First-principles data

Task: estimate the DFT-r2SCAN result for the Si-F pair (SiY–FO) in cubic yttrium oxide (charge -2, on the Y site with 6 O at 2.25 to 2.33 Å, atom: Y with 1 F at 2.19 Å and 5 O at 2.19 to 2.41 Å, 2.2 Å from the defect).
Answer: ground-state partial charge on yttrium from Bader analysis 2.21 e and Δq_Bader(Y) relative to the pristine bulk 0.00 e